We ran HSEsol on a Va_Mn^{×} center in GeMn3Nb2 (R-3m) (24 atoms/cell) (remark: doubtful) and found that its net spin moment of the cell is 31.79 μB.
We ran DFT (r2SCAN) on a Va_In^{×} center (site 3 of 3) in Ga5In3Sb8 (P3m1) (48-atom cell, chemical potentials of the pure elements) and found that its formation energy is 2.11 eV.
When a (010) slab of CdRbSe2Tl (C2/m) (8.8 Å thick) is calculated with HISS, the theoretical smallest direct gap is 2.759 eV.
When an isolated sheet of Ag2Cl6Hf (P-31m) (2-layer slab) is calculated with DFT-LDA, the ionization energy is 7.07 eV.
When N3WY (C2/c) is calculated with hybrid DFT (HSE06), the mean distance from Y to its 6 nearest neighbours is 2.394 Å.
We ran DFT (r2SCAN) on a (110) slab of FeV2W (Fm-3m) (6.2 Å thick) (remark: doubtful) and found that its density of states within about 0.2 eV of the Fermi level is 0.759 states/eV per atom, its spin polarisation near the Fermi level is -22.01 % and its largest spin moment on one atom is 2.737 μB.
We ran r²SCAN+D3(BJ) on Au substituting for Cu in Mg4CuO5 (I4/mmm) (1 in 5) and found that its density of states within about 0.4 eV of the Fermi level is 0.125 states/eV per atom, its spin polarisation near the Fermi level is -11.48 %, its net spin moment of the cell is 3.229 μB and its largest spin moment on one atom is 0.542 μB.
When HgMg6Se6Te2Zn (Cm) is calculated with DFT (r2SCAN), the theoretical band gap is 1.84 eV.
When Ag2AlMn2S6 (C2/m) is calculated with hybrid DFT (HSE06), the theoretical band gap is 0.00 eV.
When a Va_Zn^{×} center (7-fold site) in PtY2Zn5 (P21/m) (32-atom cell, chemical potentials of the pure elements) is calculated with hybrid DFT (HSE06) (remark: doubtful: it includes the strain energy of another functional's geometry), the formation energy is 1.41 eV.
When Al5AsPSb3 (Cm) is calculated with DFT (PBEsol) (remark: doubtful), the static dielectric constant is 12.9.
When the (11-20) surface of Ir2InO6 (P-31m) (7.7 Å film) is calculated with HISS, the theoretical band gap is 0.00 eV.
When a Fr_i^{×} center in AuCl3Fr4 (Cmmm) (32 atoms/cell) is calculated with rVV10 (remark: doubtful), the net spin moment of the cell is 0.006 μB and the largest spin moment on one atom is 0.000 μB.
We ran MS-PBEl on a (100) slab of AsCs2F5 (I4mm) (16.5 Å thick) and found that its theoretical band gap is 4.93 eV.
When Cd4S2SeTe (Cm) is calculated with WC (remark: doubtful: it includes the strain energy of another functional's geometry), the energy of mixing from Cd4S3Se and Cd4Te3Se in the Cm structure is 20.48 meV/atom.
When vanadium at the silicon position in davemaoite (monocalcium silicate) (Pm-3m) (1 out of 8) is calculated with PBEsol+DMFT, the largest lasting moment of a d shell in the paramagnet is 0.997 μB and the largest instantaneous moment of a d shell is 1.555 μB.
We ran r²SCAN-L on In3Pd12Pt (P4/mmm) and found that its density of states within about 0.4 eV of the Fermi level is 0.935 states/eV per atom.
When a Mo_V center in Ag3Te4V (Pmn21) (1 out of 4) is calculated with DFT (r2SCAN), the net spin moment of the cell is 1 μB and the largest spin moment on one atom is 1.161 μB.
When a (11-20) slab of Cd2HgO3 (R-3m) (3.4 Å thick) is calculated with vdW-DF2, the electron affinity is 4.55 eV.
When a Va_Ni^{×} center in Ni2Rh5 (I4/mmm) (35 atoms/cell) is calculated with DFT (r2SCAN), the mean outward shift of the defect site's first shell of neighbours is -0.024 Å and the largest shift of a host atom is 0.073 Å.
When FeIr2Rh (I4/mmm) is calculated with DFT (PBEsol), the elastic constant C12 is 234.2 GPa, the elastic constant C13 is 207.6 GPa, the elastic constant C33 is 445.9 GPa, the elastic constant C44 is 219.8 GPa, the largest spin moment on one atom is 2.594 μB and the Poisson's ratio (Hill average) is 0.259.
We ran DFT (PBEsol) on PbS5Sr4 (I4/m) and found that its bulk modulus is 55 GPa.
When a Zr_Ti center (3-fold site) in C5Ti4W4 (R3m) (1 out of 8) is calculated with DFT (r2SCAN), the lattice constant a is 6.060 Å, the lattice constant c is 14.82 Å, the mean distance from the doped site to its 3 nearest neighbours is 2.235 Å and the change in volume per atom is 1.528 %.
When a (100) slab of In3MgSr (I-4m2) (4.7 Å thick) is calculated with DFT (r2SCAN), the surface energy is 0.71 J/m².